First-principles data

compound & space group & system & experiment & method & remark & result \\
\hline
Ir₂P (diiridium phosphide) & Fm3̄m & - & - & AM05 & - & elastic constant C44 53.44 GPa; Poisson's ratio (Hill average) 0.348; longitudinal speed of sound in a polycrystal 5.236 km/s; transverse speed of sound in a polycrystal 2.525 km/s; elastic Debye temperature 350.5 K \\
HfSiCSn & R3m & - & - & r²SCAN+rVV10 & - & density of states within about 0.2 eV of the Fermi level 0.525 states/eV per atom \\
ScAlO3 & R3c & - & - & SevenNet-l3i5 (machine-learned potential) & - & lowest optical phonon at the zone centre (negative if imaginary) 228.4 cm⁻¹ \\
CsCl-type ZrRh & - & - & - & vdW-DF-C09 & - & density of states within about 0.2 eV of the Fermi level 0.927 states/eV per atom; mean Fermi velocity 5.614 10⁵ m/s \\
CaReH₉ (calcium rhenium hydride) & P6₃/mmc & - & - & DFT-PBE & - & formation energy -0.21 eV/atom \\
GeO₂ (germanium dioxide) & Cc & (001)-plane biaxial strain: +1.5% & - & DFT-PBE & doubtful & hole mass (harmonic mean over directions) 5.001 m_e \\
27R-silicon carbide & - & - & SiC (6H, P63mc): hole mass 1 m_e (p-type, Hall measurements) & DFT-PBE & - & hole mass (harmonic mean over directions) 0.641 m_e \\
Sr₂MgB₂O₆ & C2/m & - & - & SevenNet-l3i5 (machine-learned potential) & - & lowest optical phonon at the zone centre (negative if imaginary) 91.30 cm⁻¹ \\